DFT results

Task: estimate the r²SCAN result for Al<sub>3</sub>AsSb<sub>2</sub> (I-4m2, no. 119) (-2.4% (001) biaxial strain).
Answer: calculated minimum direct band gap 1.290 eV

Q: What does TASK give for CdZn3Se3Te (Cm) (remark: doubtful)?
A: The directional harmonic mean hole mass ⟨1/m<sub>h</sub>*⟩⁻¹ is 0.409 m₀.

Q: What does MACE-MPA-0 (machine-learned potential) give for ordered ZnTe<sub>0.5</sub>Se<sub>0.5</sub> (Cm, no. 8) (remark: doubtful: this method may have relaxed the cell to another structure than the given one)?
A: The arithmetic mean of the Voigt and Reuss shear moduli is 9.24 GPa, the aggregate Young's modulus Y (VRH) is 24.11 GPa, the maximum zone-centre vibrational frequency of the computational cell is 211.5 1/cm and the enthalpy of mixing ΔH<sub>mix</sub> from the I4/m end members ZnSe and ZnTe is 16.33 meV/atom.

Task: estimate the r²SCAN result for strontium orthoplumbate (P2<sub>1</sub>/m, no. 11) (with the lattice vectors of Sr<sub>2</sub>GeO<sub>4</sub>) (remark: without LO-TO splitting).
Answer: top zone-centre optical mode 745 1/cm

Task: estimate the HSE06 result for LuNSc<sub>2</sub> (R-3m, no. 166).
Answer: density of states within about 0.2 eV of the Fermi energy 1.037 states/eV per atom, average electron speed at the Fermi level 2.165 10⁵ m/s, single-crystal elastic constant C11 117.5 GPa, single-crystal elastic constant C12 63.73 GPa, single-crystal elastic constant C13 51.09 GPa and single-crystal elastic constant C33 130.8 GPa

Task: estimate the MS0 result for CHf<sub>4</sub>N<sub>3</sub> (Pm-3m, no. 221).
Answer: density of states within about 0.2 eV of the Fermi energy 0.257 states/eV per atom

Task: estimate the PBEsol result for Ag<sub>4</sub>In<sub>2</sub>Sc<sub>5</sub>Ti (I4/mmm, no. 139).
Answer: ν (Hill average) 0.344, isotropic aggregate V<sub>P</sub> 4.446 km/s, S-wave velocity of the polycrystalline material 2.168 km/s and θ<sub>D</sub>^el 268.3 K

Task: estimate the SevenNet-l3i5+D3(BJ) (machine-learned potential) result for Ba2OsBiO6 (R-3) (remark: not the ground state).
Answer: cell volume per atom 15.5 Å³ per atom

Task: estimate the PBEsol result for HfMo2N2 (Immm).
Answer: calculated bandgap 0.00 eV

Q: What does PBEsol give for delafossite CoO<sub>2</sub>Pt (external pressure of 5 GPa)?
A: The density of states within about 0.2 eV of the Fermi energy is 0.160 states/eV per atom and the average electron speed at the Fermi level is 6.469 10⁵ m/s.

Task: estimate the r²SCAN result for germania (Cc, no. 9).
Answer: mass per unit volume 3.586 g/cm^3, mean nearest-neighbour distance 1.737 Å, cell parameter a 5.121 Å, unit-cell edge length b 8.883 Å, lattice parameter c 8.525 Å and angle β between the conventional lattice vectors a and c 91.70 degrees
As measured, GeO2 (amorphous) has a density of 3.64 g/cm³.

Task: estimate the r²SCAN result for Al<sub>4</sub>As<sub>4</sub>B<sub>3</sub>P<sub>3</sub> (R3m, no. 160).
Answer: mass per unit volume 3.513 g/cm^3, mean nearest-neighbour distance 2.169 Å, cell parameter a 3.679 Å, lattice parameter c 64.50 Å and mean B-site bond distance (CN = 4) 2.168 Å

Q: What does HSE06 give for Ag2Ga2SeSTe2 (P1)?
A: The cell volume per atom is 26.9 Å³ per atom.

Task: estimate the r²SCAN result for Pd3Cu (Pmm2).
Answer: lowest optical phonon frequency at Γ (imaginary shown as negative) 75.18 1/cm

Task: estimate the r²SCAN result for GeTaV (I4/mmm, no. 139).
Answer: mass per unit volume 11.10 g/cm^3, mean nearest-neighbour distance 2.587 Å, cell parameter a 3.609 Å, lattice parameter c 13.99 Å and smallest separation between any vanadium atom and another atom 2.552 Å

Q: What does r²SCAN give for Cl<sub>3</sub>GeNa (R3c, no. 161)?
A: The directional harmonic mean hole mass ⟨1/m<sub>h</sub>*⟩⁻¹ is 1.509 m₀.